Simulation summary

According to rVV10, MoVSe4 in P-6m2, no. 187 (constrained to the MoVS4 lattice) has a density of states within about 0.2 eV of the Fermi level of 0.317 states/eV per atom, a spin polarisation near the Fermi level of -22.30 % and a largest spin moment on one atom of 0.707 μB.